Calculated properties

At the DFT-r2SCAN level, a manganese interstitial defect in Si<sub>2</sub>CN<sub>4</sub> in #41 shows a d<sub>min</sub>(Mn–N), q = +2 of 2.16 Å, a d<sub>min</sub>(Mn–N), q = +1 of 2.05 Å, a d<sub>min</sub>(Mn–C), q = 0 of 2.03 Å, a d<sub>min</sub>(Mn–C), q = -1 of 1.96 Å and a d<sub>min</sub>(Mn–C), q = -2 of 1.94 Å.